First-principles data

* melt-quenched amorphous InGaZnO4 (quench rate 3 K/ps), 12 O atoms (those within 4 Å of the defect) at interstitial H (charge -1; as H on metal; nearest metals Zn at 1.7 Å, Zn at 1.9 Å, In at 2.2 Å, Ga at 2.7 Å and Ga at 3.1 Å): r²SCAN (remark: not checked against measurements; a learned potential made the glass; usually not the lowest form at this charge; includes a lasting rearrangement of the glass; without the cell's charged background, about 0.2 eV higher per unit of positive charge) average O 1s XPS binding-energy shift (initial-state approximation, referenced to the same atoms without the defect) -0.02 eV